Q: What does CCSD(T)//ωB97X-D3(BJ) give for ion-pair dissociation of gaseous MoCl into Mo⁺ and Cl⁻ by electron impact (remark: not checked against measurements)?
A: The thermodynamic energy threshold E_thr at 0 K is 7.28 eV.

Task: estimate the ωB97M-V//ωB97X-D3(BJ) result for the gas-phase dissociative ionization e⁻ + Hacac → CH3C(OH)CHCO + CH3⁺ + 2 e⁻ (parent molecule: acetylacetone (enol)).
Answer: thermodynamic energy threshold E_thr at 0 K 13.54 eV

Task: estimate the PBE0-D3(BJ)//ωB97X-D3(BJ) result for the gas-phase ion-pair formation e⁻ + Te(iPr)Cl → Te(iPr)⁺ + Cl⁻ + e⁻ (remark: not checked against measurements).
Answer: thermodynamic energy threshold E_thr at 0 K 7.23 eV

Q: What does B2GP-PLYP-D3(BJ)//ωB97X-D3(BJ) give for the ionizing electron–CrO₂(OH)₂ collision producing CrO₂(OH) + OH⁺ + 2e in the gas phase (remark: not checked against measurements; the double hybrid and the other functionals disagree; spin-contaminated)?
A: The thermodynamic energy threshold E_thr at 0 K is 19.15 eV.

Q: What does r2SCAN-D4//ωB97X-D3(BJ) give for the gas-phase dissociative electron attachment e⁻ + ZnCl2(OMe2) → ZnCl(OMe2)⁻ (as loosely held pieces) + Cl (remark: not checked against measurements)?
A: The thermodynamic energy threshold E_thr at 0 K is 2.80 eV.

Q: What does ωB97M-V//ωB97X-D3(BJ) give for the gas-phase dissociative ionization e⁻ + Si(vinyl)Cl → Si(vinyl) + Cl⁺ + 2 e⁻ (remark: not checked against measurements)?
A: The thermodynamic energy threshold E_thr at 0 K is 17.59 eV.

Q: What does ωB97M-V//ωB97X-D3(BJ) give for the process e⁻ + BH₂(CO) → BH₂⁻ + CO (DEA, gas phase) (remark: not checked against measurements; a ground state's spin is unsure)?
A: The thermodynamic energy threshold E_thr at 0 K is 2.01 eV.

Q: What does CCSD(T)//ωB97X-D3(BJ) give for the gas-phase ion-pair formation e⁻ + GeMe(SiH3) → Ge(SiH3)⁺ + CH3⁻ + e⁻ (remark: not checked against measurements)?
A: The thermodynamic energy threshold E_thr at 0 K is 10.12 eV.